[HSE06 hybrid DFT] Mo2Al3 in I4/mmm, -2.4% biaxial strain in the (001) plane (remark: doubtful): strain energy = 17.65 meV/atom
[MACE-MPA-0 (machine-learned potential)] PbGe3SSe3 in Cm, -0.75% uniaxial strain along [010]: strain energy = 0.163 meV/atom, uniaxial stress (tension positive) = -0.280 GPa
[PET-OMat-S (machine-learned potential)] MnFe3PtNi3 in Imm2, -0.5% biaxial strain in the (001) plane: strain energy = 0.319 meV/atom, mean in-plane stress σ∥ (positive = tensile) = -0.840 GPa
[BEEF-vdW] YSc4Ir5 in P4/mmm, +1.6% biaxial strain in the (001) plane (remark: doubtful: the k-mesh, or the interpolation on it, may be too coarse): strain energy = 7.450 meV/atom, mean in-plane stress σ∥ (positive = tensile) = 3.687 GPa
[DFT (PBEsol)] RuInO4 in P21/c, -1.5% biaxial strain in the (001) plane (remark: doubtful): strain energy = 4.882 meV/atom, mean in-plane stress σ∥ (positive = tensile) = -4.141 GPa
[PET-OMat-S (machine-learned potential)] TiCu2Al in P63/mmc, -0.75% biaxial strain in the (0001) plane: strain energy = 1.457 meV/atom, mean in-plane stress σ∥ (positive = tensile) = -2.228 GPa
[PET-MAD-S 1.6 (machine-learned potential)] BaSrPdAg3Ga4 in I212121, +4.5% uniaxial strain along [001], other dimensions held: strain energy = 10.18 meV/atom, uniaxial stress (tension positive) = 2.935 GPa
[r2SCAN meta-GGA] Hf3IrPdIn3 in P-6, +2% biaxial strain in the (11-20) plane (remark: doubtful): strain energy = 9.188 meV/atom
[MACE-MPA-0 (machine-learned potential)] CrMnAs2 in Pmn21, +1% biaxial strain in the (100) plane, other dimensions held: strain energy = 1.604 meV/atom, mean in-plane stress σ∥ (positive = tensile) = 1.640 GPa
[CHGNet 0.3.0+D3(BJ) (machine-learned potential)] TiSHCl in R3m, +1.6% biaxial strain in the (0001) plane: strain energy = 3.603 meV/atom, mean in-plane stress σ∥ (positive = tensile) = 2.708 GPa
[SCAN+rVV10] Sr2Sc2O5 in P4/mmm, -1% uniaxial strain along [100]: strain energy = 0.144 meV/atom, uniaxial stress (tension positive) = -0.378 GPa
[SevenNet-0 (machine-learned potential)] RhNiCu3Al5 in P4mm, +2% biaxial strain in the (100) plane: strain energy = 1.331 meV/atom, mean in-plane stress σ∥ (positive = tensile) = 0.317 GPa
[MACE-MPA-0 (machine-learned potential)] WIr3Co2 in C2/m, -2.25% uniaxial strain along [001], other dimensions held: strain energy = 9.145 meV/atom, uniaxial stress (tension positive) = -9.737 GPa
[DFT (PBEsol)] LaBiO4 in C2/c, +1% uniaxial strain along [010], other dimensions held: strain energy = 0.554 meV/atom, uniaxial stress (tension positive) = 1.601 GPa
[r2SCAN meta-GGA] AlInB8P6Sb4 in Pm, +2% uniaxial strain along [010], other dimensions held: strain energy = 4.276 meV/atom, uniaxial stress (tension positive) = 4.181 GPa
[PET-OMAD-S (machine-learned potential)] BaIr2BAs in I4mm, +5.4% shear strain between [110] and [001]: strain energy = 7.285 meV/atom, shear stress = 2.346 GPa
[DFT (PBEsol)] Mg2Cd3ZnO6 in P2/m, -1% uniaxial strain along [010]: strain energy = 0.661 meV/atom, uniaxial stress (tension positive) = -1.670 GPa
[MACE-MPA-0 (machine-learned potential)] Y2BiO2 in I4/mmm, +1.2% uniaxial strain along [100]: strain energy = 0.590 meV/atom, uniaxial stress (tension positive) = 0.775 GPa
[DFT (PBEsol)] M-Nb2O5, -2% uniaxial strain along [110]: strain energy = 5.370 meV/atom, uniaxial stress (tension positive) = -6.112 GPa
[r2SCAN meta-GGA] In2Ga3As5 in Imm2, +3% biaxial strain in the (001) plane: strain energy = 13.20 meV/atom, mean in-plane stress σ∥ (positive = tensile) = 2.774 GPa
[MACE-MPA-0 (machine-learned potential)] TiVFeCo in F-43m, +1.6% biaxial strain in the (001) plane, other dimensions held: strain energy = 6.609 meV/atom, mean in-plane stress σ∥ (positive = tensile) = 5.179 GPa
[EAM (force field)] CoNi4Cu3 in P2/m, +2% biaxial strain in the (001) plane: strain energy = 8.706 meV/atom, mean in-plane stress σ∥ (positive = tensile) = 5.689 GPa
[MACE-MPA-0 (machine-learned potential)] MnCo3 in P63/mmc, -1% biaxial strain in the (0001) plane: strain energy = 2.197 meV/atom, mean in-plane stress σ∥ (positive = tensile) = -3.263 GPa
[PET-OMAD-S (machine-learned potential)] Ta2Au3 in I4/mmm, +2% uniaxial strain along [100]: strain energy = 2.140 meV/atom, uniaxial stress (tension positive) = 2.100 GPa